{"formula": "CdSbO₂F", "sg": "P2₁/m", "case": "+1% biaxial strain in the (100) plane, other dimensions held", "xc": "rVV10", "remark": "without LO-TO splitting", "highest zone-center phonon [cm-1]": 608}